Calculated properties

zirconium titanium boride (ZrTi2B6) [P6/mmm, no. 191] by r2SCAN meta-GGA → elastic stiffness constant C11 633 GPa, elastic stiffness constant C12 60.2 GPa, elastic stiffness constant C13 111 GPa, elastic stiffness constant C33 450 GPa, elastic stiffness constant C44 251 GPa
Sr2AlGeP [P2_1/m, no. 11] by r2SCAN+rVV10 → elastic stiffness constant C44 24.0 GPa, elastic stiffness constant C55 18.4 GPa, elastic stiffness constant C66 24.6 GPa, elastic stiffness constant C15 4.5 GPa, elastic stiffness constant C25 -1.0 GPa, elastic stiffness constant C35 6.7 GPa
Ba-Rh-Pd compound Ba8RhPd5 [I-4, no. 82] by r2SCAN meta-GGA → elastic stiffness constant C16 0.3 GPa
Zr2Ge [I4/mmm] by r2SCAN meta-GGA → elastic stiffness constant C11 172 GPa, elastic stiffness constant C12 123 GPa, elastic stiffness constant C13 65.8 GPa, elastic stiffness constant C33 265 GPa, elastic stiffness constant C44 73.0 GPa, elastic stiffness constant C66 91.3 GPa
LaGaO2S [P4mm] by r2SCAN meta-GGA → elastic stiffness constant C11 180 GPa, elastic stiffness constant C12 103 GPa, elastic stiffness constant C13 62.5 GPa, elastic stiffness constant C33 139 GPa, elastic stiffness constant C44 39.9 GPa, elastic stiffness constant C66 92.7 GPa
zirconium nitride (Zr4N3) [C2/m, no. 12] by r2SCAN meta-GGA → elastic stiffness constant C46 5.0 GPa
calcium nickel silicide (Ca2Ni2Si) [Fdd2, no. 43] by r2SCAN meta-GGA → elastic stiffness constant C11 109 GPa, elastic stiffness constant C12 66.5 GPa, elastic stiffness constant C13 43.6 GPa, elastic stiffness constant C22 125 GPa, elastic stiffness constant C23 46.6 GPa, elastic stiffness constant C33 107 GPa
C12H8Cl2FeN4 [P2_1/c, no. 14] by r2SCAN+rVV10 → elastic stiffness constant C46 1.5 GPa
ScHf2Fe3 [P4/mmm] by r2SCAN meta-GGA → elastic stiffness constant C11 336 GPa, elastic stiffness constant C12 82.6 GPa, elastic stiffness constant C13 76.8 GPa, elastic stiffness constant C33 322 GPa, elastic stiffness constant C44 74.1 GPa, elastic stiffness constant C66 77.0 GPa
Ti-Pd compound TiPd7 [I4/mmm, no. 139] by r2SCAN meta-GGA → elastic stiffness constant C11 234 GPa, elastic stiffness constant C12 166 GPa, elastic stiffness constant C13 160 GPa, elastic stiffness constant C33 246 GPa, elastic stiffness constant C44 94.8 GPa, elastic stiffness constant C66 104 GPa
Zr3CoNiIrAl3 [P-6] by r2SCAN meta-GGA → elastic stiffness constant C11 242 GPa, elastic stiffness constant C12 81.5 GPa, elastic stiffness constant C13 139 GPa, elastic stiffness constant C33 176 GPa, elastic stiffness constant C44 106 GPa
antiperovskite Na3OCl by r2SCAN meta-GGA → elastic stiffness constant C11 82.0 GPa, elastic stiffness constant C12 15.0 GPa, elastic stiffness constant C44 21.5 GPa
hafnium zirconium iron silicide (Hf2ZrFe4Si4) [Immm, no. 71] by r2SCAN meta-GGA → elastic stiffness constant C11 248 GPa, elastic stiffness constant C12 124 GPa, elastic stiffness constant C13 99.8 GPa, elastic stiffness constant C22 254 GPa, elastic stiffness constant C23 63.1 GPa, elastic stiffness constant C33 312 GPa
Sc2Fe2GeSiC [Cm, no. 8] by r2SCAN meta-GGA → elastic stiffness constant C11 238 GPa, elastic stiffness constant C12 97.8 GPa, elastic stiffness constant C13 48.2 GPa, elastic stiffness constant C22 185 GPa, elastic stiffness constant C23 106 GPa, elastic stiffness constant C33 206 GPa
Ba-Au-Zn compound Ba6AuZn5 [Cmmm, no. 65] by r2SCAN meta-GGA → elastic stiffness constant C11 45.6 GPa, elastic stiffness constant C12 13.0 GPa, elastic stiffness constant C13 16.7 GPa, elastic stiffness constant C22 44.9 GPa, elastic stiffness constant C23 16.5 GPa, elastic stiffness constant C33 40.6 GPa
SiP4H8 [P21/c] by r2SCAN+rVV10 → elastic stiffness constant C46 1.3 GPa
bismuth oxide fluoride [Pbcm, no. 57] by r2SCAN meta-GGA → elastic stiffness constant C11 103 GPa, elastic stiffness constant C12 36.0 GPa, elastic stiffness constant C13 42.7 GPa, elastic stiffness constant C22 109 GPa, elastic stiffness constant C23 16.9 GPa, elastic stiffness constant C33 145 GPa
zirconium zinc aluminum nitride (Zr4ZnAlN2) [P-6m2, no. 187] by r2SCAN meta-GGA → elastic stiffness constant C11 273 GPa, elastic stiffness constant C12 76.3 GPa, elastic stiffness constant C13 93.4 GPa, elastic stiffness constant C33 231 GPa, elastic stiffness constant C44 101 GPa
ScHfPd4Si2 [Amm2] by r2SCAN meta-GGA → elastic stiffness constant C11 312 GPa, elastic stiffness constant C12 142 GPa, elastic stiffness constant C13 82.3 GPa, elastic stiffness constant C22 215 GPa, elastic stiffness constant C23 149 GPa, elastic stiffness constant C33 256 GPa
Ba-Pt-Ga compound Ba2PtGa [P2_1/m, no. 11] by r2SCAN meta-GGA → elastic stiffness constant C11 46.6 GPa, elastic stiffness constant C12 27.4 GPa, elastic stiffness constant C13 22.1 GPa, elastic stiffness constant C22 40.0 GPa, elastic stiffness constant C23 27.7 GPa, elastic stiffness constant C33 49.2 GPa
NbMoB3 [Cmcm] by r2SCAN meta-GGA → elastic stiffness constant C11 504 GPa, elastic stiffness constant C12 205 GPa, elastic stiffness constant C13 188 GPa, elastic stiffness constant C22 572 GPa, elastic stiffness constant C23 143 GPa, elastic stiffness constant C33 613 GPa
CoIrPt6 [I4/mmm] by r2SCAN meta-GGA → elastic stiffness constant C11 382 GPa, elastic stiffness constant C12 231 GPa, elastic stiffness constant C13 212 GPa, elastic stiffness constant C33 365 GPa, elastic stiffness constant C44 108 GPa, elastic stiffness constant C66 142 GPa
ordered Ba2.5Sr0.5As2 [Immm, no. 71] by r2SCAN+rVV10 → elastic stiffness constant C44 4.8 GPa, elastic stiffness constant C55 7.7 GPa, elastic stiffness constant C66 15.0 GPa
C9H11AlO2S [P-1] by r2SCAN+rVV10 → elastic stiffness constant C45 0.4 GPa, elastic stiffness constant C46 -2.3 GPa, elastic stiffness constant C56 -2.6 GPa
MgIr8 [I4/mmm] by r2SCAN meta-GGA → elastic stiffness constant C11 552 GPa, elastic stiffness constant C12 159 GPa, elastic stiffness constant C13 202 GPa, elastic stiffness constant C33 534 GPa, elastic stiffness constant C44 208 GPa, elastic stiffness constant C66 144 GPa
ordered Sr0.25Ca0.75Pd [P4/mmm, no. 123] by r2SCAN meta-GGA → elastic stiffness constant C11 86.8 GPa, elastic stiffness constant C12 37.6 GPa, elastic stiffness constant C13 46.1 GPa, elastic stiffness constant C33 80.1 GPa, elastic stiffness constant C44 22.9 GPa, elastic stiffness constant C66 19.4 GPa
rubidium copper vanadium sulfide (Rb2CuVS4) [Fddd, no. 70] by r2SCAN+rVV10 → elastic stiffness constant C44 5.8 GPa, elastic stiffness constant C55 5.1 GPa, elastic stiffness constant C66 21.1 GPa
Tm6Ni2Sn [Immm] by r2SCAN meta-GGA → elastic stiffness constant C44 29.7 GPa, elastic stiffness constant C55 29.3 GPa, elastic stiffness constant C66 33.6 GPa
barium bismuth fluoride (BaBiF6) [P4_2/mcm, no. 132] by r2SCAN meta-GGA (remark: elastically unstable) → elastic stiffness constant C11 69.5 GPa, elastic stiffness constant C12 52.2 GPa, elastic stiffness constant C13 38.5 GPa, elastic stiffness constant C33 49.2 GPa, elastic stiffness constant C44 -3.0 GPa, elastic stiffness constant C66 36.7 GPa
ZrVO4 [C2/m] by r2SCAN+U → elastic stiffness constant C11 262 GPa, elastic stiffness constant C12 100 GPa, elastic stiffness constant C13 111 GPa, elastic stiffness constant C22 239 GPa, elastic stiffness constant C23 67.1 GPa, elastic stiffness constant C33 294 GPa
Ni-Ru-Pt compound NiRu2Pt8 [C2/m, no. 12] by r2SCAN meta-GGA → elastic stiffness constant C11 415 GPa, elastic stiffness constant C12 200 GPa, elastic stiffness constant C13 171 GPa, elastic stiffness constant C22 379 GPa, elastic stiffness constant C23 212 GPa, elastic stiffness constant C33 389 GPa
Ca8Ir2Sn [C2] by r2SCAN meta-GGA → elastic stiffness constant C46 1.9 GPa